Computed values

HSE06 hybrid DFT predicts that KSbO2 in C2/c has a low-frequency dielectric constant of 10.3.